Simulation summary

formula, symmetry, system, functional, shortest Si–C bond length at the defect [Å]
3C-SiC, F-43m, "interstitial Si, 3C polytype, charge 0, C2v symmetry", HSE06 at r²SCAN's lattice, 1.771